Calculated properties

Compound & Symmetry & Method & Cell length a [angstrom] & Lattice constant b [angstrom] & Unit-cell edge length c [angstrom] & ρ [g/cm³] & Average distance from each atom to its closest neighbor [angstrom] \\
\hline
orthorhombic Mn3Co2IrGe6 & Cmmm & DFT (PBEsol) & 5.019 & 8.836 & 7.872 & 8.664 & 2.449 \\